First-principles data

Task: estimate the r2SCAN+D3(BJ) result for a nanosheet of rhombohedral SbI3 in R-3 (number of layers: 1).
Answer: ionization potential 6.31 eV

Task: estimate the PBE result for the tetragonal HgRu2Si (110) surface in P4/mmm (t_film = 6.2 Å).
Answer: electronic density of states near the Fermi level (within about 0.2 eV) 1.054 states/eV per atom

Measurements on ZnTe (phase not stated) find an ionisation energy of 5.76 eV (photothreshold).
Q: What does PBEsol give for the wurtzite ZnTe (11-20) surface in P63mc (t_film = 8.6 Å)?
A: The ionization potential is 5.36 eV.

Q: What does MACE-MPA-0 (machine-learned potential) give for FeNiSi2 in Pmn21?
A: The ΔEf is -0.49 eV/atom.

Q: What does MACE-MPA-0 (machine-learned potential) give for SnGe in F-43m?
A: The atomic volume is 28.5 Å^3/atom.

Q: What does HSE06@PBE give for the trigonal Na2BaS2 (11-20) surface in P-3m1 (t_film = 13.6 Å)?
A: The calculated smallest direct gap is 3.451 eV.

Task: estimate the PBE result for a sheet of HfS2.
Answer: CBM depth below vacuum 5.09 eV

Q: What does HSE03 give for the trigonal ordered Cd0.5Zn0.5S (11-20) surface in P3m1 (t_film = 5.9 Å)?
A: The calculated smallest direct gap is 3.191 eV.